The (11-20) surface of delta-WN (P-6m2) (5.7 Å film) was studied in DFT (PBEsol), where its density of states N(E) averaged over approximately EF ± 0.2 eV equals 0.335 states/eV per atom.
The Au_Cd defect (site 2 of 2) in ordered Mg0.2Cd0.8O (C2/m, no. 12) (1 in every 12 substituted) was studied in DFT (PBE) (remark: doubtful), where its density of states N(E) averaged over approximately EF ± 0.4 eV equals 0.100 states/eV per atom.